First-principles data

Q: What does RPBE//rev-vdW-DF2 give for CH3OH(ad) → CH3O(ad) + H(ad) on EtCp/Rh(211) (EtCp precoverage 1.7 × 10¹⁴ cm⁻²) (in-plane cell area 1.78 nm²) (remark: any barrier to entering the layer is left out)?
A: The transition-state energy relative to the gas-phase reactant is 0.70 eV.

Task: estimate the HSE06 at r²SCAN's lattice result for B on Al's site next to Ga on Al's site in wurtzite AlN in P63mc (charge 0, Cs symmetry, local vibrational mode: the only one, mainly a stretch of N-B, in a phonon gap) (remark: its lab check passed, but had no case like this).
Answer: harmonic frequency 612 cm-1

Task: estimate the r²SCAN result for Ce-substituted wurtzite ZnO (cation-site fraction 4.17%) with compensating cation vacancies (cation-site fraction 4.17%) (zero external stress, random alloy modelled by one Zn44Ce2O48 SQS, no domain walls) (remark: not checked against measurements).
Answer: 33 component of the piezoelectric stress tensor e 1.08 C/m2, 31 component of the piezoelectric stress tensor e -0.66 C/m2, 15 component of the piezoelectric stress tensor e -0.52 C/m2 and effective e31 of a clamped film -1.18 C/m2

Q: What does PBE0-D3(BJ) on r²SCAN+rVV10 geometries give for the reaction Ga-O + NH3 → Ga-NH2 + H-O of one molecule with one Ga-O bond in glassy Ga2O3 (for cleavage of one 1.79 Å bond chosen for its low transition- and final-state energies, with attack on Ga bound to 4 O and the leaving O bridging 2 Ga at 103°) (remark: a learned potential made the glass)?
A: The computed electronic gap of the cell at k = 0 before the gas molecule enters is 4.58 eV and the computed Eg (supercell, Γ, pre-reaction complex) is 4.57 eV.

Task: estimate the rev-vdW-DF2 result for SiF2I2* dissociation to SiFI2* + F* on the Ti5Si3(0001) surface exposing both Si and Ti (remark: this method missed its lab check; the program warned about an electronic state; the barrier may be too low, as DFT didn't follow the whole path; it probably has a faster way to split).
Answer: transition-state energy relative to the gas-phase reactant -2.44 eV

Task: estimate the r²SCAN on HSE06 geometries result for Ga_In–N_O in c-In2O3 (charge 0, spin 1/2, on the In site with 6 O at a mean 2.19 Å, about C1 symmetry, nucleus: In with 6 O at 2.13 to 2.23 Å, 4.19 Å from the atom with the most spin).
Answer: N↑ − N↓ in the atom's Voronoi cell 0.000 electrons

Q: What does PBEsol on HSE06 geometries give for vanadium on the silicon site in sinoite (Si2N2O) (charge -1, spin 1, about C1 symmetry, nucleus: Si with 1 O at 1.63 Å and 3 N at 1.67 to 1.74 Å, 3.02 Å from the atom with the most spin)?
A: The N↑ − N↓ in the atom's Voronoi cell is 0.008 electrons.

Q: What does HSE06 on r²SCAN geometries give for an O atom (bonded to 4 In; 2.87 Å from the defect) at an O vacancy holding two H (charge +2; as one H on metal and a hydroxyl; the missing O was bonded to 1 In and 2 Zn; nearest metals Zn at 1.7 Å, In at 2.1 Å, Zn at 2.5 Å, In at 3.4 Å and In at 3.5 Å) in amorphous In-Zn oxide (In:Zn = 2:1) (remark: such values missed their lab check; a learned potential made the glass)?
A: The NQCC C_Q for ¹⁷O is 1.81 MHz.